BEEF-vdW on rescaled rev-vdW-DF2 geometries gives the Al-terminated Al3Ti(110) slab with I substituted at one Al site 4.0 Å below the surface (remark: the same calculation in rev-vdW-DF2 missed its lab check on pure metals) a reaction energy for substituting I for Al, consuming HI(g) and yielding ½ H2(g) and Al(s) of 2.56 eV. HSE06 gives a Cu_Hf center in m-hafnium(IV) oxide (overall spin moment 2 μB when the defect charge is -1, 1 μB when it is -2, metastable arrangement when it is -1) (remark: such values missed their lab check) a ħω_eff, charge state q = -1, along the -1/-2 configuration coordinate of 27 meV, a lattice relaxation energy in charge state -2, starting from the relaxed structure of charge state -1 of 1.45 eV, a Huang–Rhys factor S for relaxation in charge state -2 from the geometry of charge state -1 of 43, a ħω_eff, charge state q = -2, along the -1/-2 configuration coordinate of 29 meV and a full width at half maximum of the emission band at 0 K for electron capture at charge -1 of 0.57 eV.